Calculated properties

DFT (r2SCAN) run on VAl2B2O7 in R32, W incorporated on the vanadium sublattice, substitution level 1/4 finished: substitution energy = 6.11 eV
hybrid DFT (HSE06) run on chalcopyrite CuGaS2 in I-42d, Sn substituting for Ga, 1 in 8 (remark: doubtful: it includes the strain energy of another functional's geometry) finished: substitution energy = 2.31 eV